First-principles data

We ran ωB97M-V/SMD//B3LYP-D4 with no outer waters on the aqueous [BaCl(H2O)7]⁺ ion (distorted dodecahedral, singlet) and found that its Wiberg bond order from Ba to Cl is 0.05 and its Wiberg bond order from Ba to water is 0.04.